compound; space group; method; result
tetradymite-type Sb₂Te₂Se; R3̄m, No. 166; vdW-DF3-opt2; "E_compound − E_competing phases -13 meV/atom; electronic DOS g(E_F) 0.00 per eV per atom"
Ba₂BiScO₅; I4mm, No. 107; r2SCAN+rVV10; E_compound − E_competing phases 27 meV/atom
BaCa₂GeF₂; P3̄m1, No. 164; r2SCAN meta-GGA; E_compound − E_competing phases 86 meV/atom
Na8PdBi7Sb2; P4/mmm; r2SCAN+rVV10; "E_compound − E_competing phases 40 meV/atom; electronic DOS g(E_F) 0.35 per eV per atom"
GaAl₇; P4/mmm, No. 123; r2SCAN meta-GGA; "E_compound − E_competing phases 27 meV/atom; electronic DOS g(E_F) 0.34 per eV per atom"
CsNi₃HgS₂; R3̄m, No. 166; r2SCAN meta-GGA; "E_compound − E_competing phases 45 meV/atom; electronic DOS g(E_F) 0.43 per eV per atom"
NaSc(SO₄)₂; R3, No. 146; r2SCAN+rVV10; E_compound − E_competing phases 40 meV/atom
Na3TaTe4; I-43m; r2SCAN+rVV10; E_compound − E_competing phases 47 meV/atom